1. CsBe2H5 (C2): DFT-r2SCAN formation enthalpy -0.23 eV per atom
2. vanadium monoxide (Cm): r2SCAN+U formation enthalpy -2.09 eV per atom; vs measured: VO (face-centred cubic, Fm-3m): formation enthalpy = -431.8 kJ/mol (298 K)
3. Tl2Hg3Te4 (C2/c): DFT-r2SCAN formation enthalpy -0.26 eV per atom
4. CsK3Au4 (Pmm2), no spin: DFT-r2SCAN formation enthalpy -0.33 eV per atom
5. HgBF4 (C2/m): DFT-HSE06 formation enthalpy -2.47 eV per atom
6. KCuF4 (Cmcm): DFT-HSE06 formation enthalpy -2.04 eV per atom
7. Mn2BeGa (Fm-3m): DFT-r2SCAN formation enthalpy -0.11 eV per atom
8. CsPbAs (C2/m): r2SCAN+rVV10 formation enthalpy -0.45 eV per atom
9. MgInBr3 (Pnma): DFT-PBE formation enthalpy -1.17 eV per atom
10. ZrTaOs2Si2 (Pmn21): DFT-r2SCAN formation enthalpy -0.75 eV per atom
11. Cs2BaGe4 (I-42m): DFT-r2SCAN formation enthalpy -0.21 eV per atom
12. Fe2As (P4/nmm): DFT-r2SCAN formation enthalpy -0.03 eV per atom
13. RbLuTe2 (P-3m1): r2SCAN+rVV10 formation enthalpy -1.55 eV per atom
14. MnFeGaO4 (Cm): r2SCAN+U formation enthalpy -1.94 eV per atom
15. SrFe2Ni3 (P6/mmm): DFT-r2SCAN formation enthalpy 0.01 eV per atom
16. TlCuFeS2 (Cc): DFT-r2SCAN formation enthalpy -0.39 eV per atom
17. Sc2Bi (P4/nmm): r2SCAN+rVV10 formation enthalpy -0.68 eV per atom
18. Cs2CuO2 (Ibam): DFT-r2SCAN formation enthalpy -1.00 eV per atom
19. HfSiTe (P4/nmm): rev-vdW-DF2 formation enthalpy -0.72 eV per atom
20. CsCl-type YbMg: DFT-r2SCAN formation enthalpy -0.10 eV per atom
21. Mn2F7 (P-1): r2SCAN+U formation enthalpy -2.54 eV per atom
22. PbCdSe2 (P3m1): r2SCAN+rVV10 formation enthalpy -0.67 eV per atom
23. Si5B2S (I-42m): DFT-PBE formation enthalpy -0.02 eV per atom
24. LaMgBeH7 (P41): DFT-r2SCAN formation enthalpy -0.33 eV per atom
25. LiVF3 (Cmc21): r2SCAN+U formation enthalpy -3.00 eV per atom
26. EuY3S4 (Pmmm): DFT-r2SCAN formation enthalpy -2.31 eV per atom
27. Y3MgB5 (R-3m): DFT-r2SCAN formation enthalpy -0.52 eV per atom
28. Cs2HgSnS4 (I-42m): r2SCAN+rVV10 formation enthalpy -0.91 eV per atom
29. BiRhSe2S (Pnma): r2SCAN+rVV10 formation enthalpy -0.50 eV per atom
30. Na3Cr4O12 (R3): r2SCAN+U formation enthalpy -1.91 eV per atom
31. EuAlBO4 (I-4): DFT-r2SCAN formation enthalpy -2.94 eV per atom
32. Li3EuBe2Ge2 (R-3m): r2SCAN+rVV10 formation enthalpy -0.35 eV per atom